{"formula": "Al3 Cu1 Nb2", "sg": "R-3m, no. 166", "case": "neutral missing Al atom (VAl), 24 atoms per supercell, pure elements as reference", "xc": "PET-OMat-S (machine-learned potential)", "formation energy [eV]": 2.03}
{"formula": "Hf1 Nb2 Sn2 Zr1", "sg": "I4mm, no. 107", "case": "neutral Nb on the Sn site (NbSn) (next to 1 Hf, 4 Nb and 4 Zr), 30 atoms per supercell, pure elements as reference", "xc": "GGA-PBEsol", "formation energy [eV]": 3.00}